Simulation summary

| Compound | Space group | Theory | Constant-volume specific heat capacity at 298 K [J g⁻¹ K⁻¹] |
|---|---|---|---|
| Rb2FeF5 | Pnma | r2SCAN+U | 0.551 |
| Bi2MgZrO6 | R3 | r²SCAN | 0.324 |
| BiGaAl2S6 | C2/c | r2SCAN+rVV10 | 0.417 |
| TiVO4 | C2/m | r2SCAN+U | 0.668 |